Simulation summary

1. ScAlSi2 (P-3m1): r2SCAN+SOC density of states within about 0.2 eV of the Fermi energy 0.239 states/eV per atom
2. zeta-V4C3: HSE density of states within about 0.2 eV of the Fermi energy 0.328 states/eV per atom
3. Y4SnTe4 (C2/m), biaxially strained by +1.5% in the (100) plane: GGA-PBEsol density of states within about 0.2 eV of the Fermi energy 0.153 states/eV per atom, strain energy E_s 2.762 meV/atom, half-trace of the in-plane stress tensor (compression negative) 1.005 GPa
4. Au3InBi (P3m1), biaxially strained by +1% in the (0001) plane: r²SCAN density of states within about 0.2 eV of the Fermi energy 0.322 states/eV per atom, half-trace of the in-plane stress tensor (compression negative) 1.101 GPa
5. ordered MnSe0.5Te0.5 (Pmmn), biaxially strained by +3% in the (001) plane: LAK (remark: not the ground state) density of states within about 0.2 eV of the Fermi energy 0.062 states/eV per atom, spin polarization near E_F 91.68 %, highest spin moment of any atom 4.528 μB
6. Rb2CoF4 (I4/mmm), +2% strain applied along the [110] axis: GGA-PBEsol density of states within about 0.2 eV of the Fermi energy 0.780 states/eV per atom, spin polarization near E_F -100 %, highest spin moment of any atom 2.672 μB, strain energy E_s 1.092 meV/atom, σ (uniaxial, tension positive) 1.204 GPa
7. La2Co (R-3m), fixed La2Rh cell: N12 density of states within about 0.2 eV of the Fermi energy 1.139 states/eV per atom, ⟨v_F⟩ 3.065 10⁵ m/s
8. famatinite-type Cu3SbSe4, -2.25% biaxial strain in (110), no Poisson relaxation: GGA-PBEsol density of states within about 0.2 eV of the Fermi energy 0.286 states/eV per atom, strain energy E_s 11.70 meV/atom, half-trace of the in-plane stress tensor (compression negative) -3.824 GPa
9. Pt7Al (Fm-3m): WC (remark: doubtful) density of states within about 0.2 eV of the Fermi energy 1.091 states/eV per atom
10. ScTaNi4Ga2 (P-6m2): N12 density of states within about 0.2 eV of the Fermi energy 0.675 states/eV per atom
11. NbSn2Se2S4 (C2/m), biaxially strained by +1.5% in the (001) plane: LDA density of states within about 0.2 eV of the Fermi energy 0.290 states/eV per atom
12. TiCo4Ge3 (I4/mmm), biaxially strained by +1.2% in the (001) plane: GGA-PBEsol density of states within about 0.2 eV of the Fermi energy 0.866 states/eV per atom, spin polarization near E_F -43.79 %, highest spin moment of any atom 0.702 μB, strain energy E_s 2.137 meV/atom, half-trace of the in-plane stress tensor (compression negative) 2.509 GPa
13. Sc3TaCo4 (P4/mmm), +2% biaxial strain in (001), no Poisson relaxation: TPSS density of states within about 0.2 eV of the Fermi energy 0.968 states/eV per atom
14. ScCr4C4 (I4/m), at 4 GPa: MS2 density of states within about 0.2 eV of the Fermi energy 0.741 states/eV per atom
15. ZrTiGe (P-62m), at 10 gigapascals: GGA-PBEsol density of states within about 0.2 eV of the Fermi energy 0.635 states/eV per atom
16. Zr3Ti3CoSeS (P-6): HSE density of states within about 0.2 eV of the Fermi energy 0.408 states/eV per atom, Voigt–Reuss–Hill shear modulus 88.41 GPa, Young's modulus E in the Hill approximation 221.6 GPa, C11 246.9 GPa, C12 87.41 GPa, C13 106.0 GPa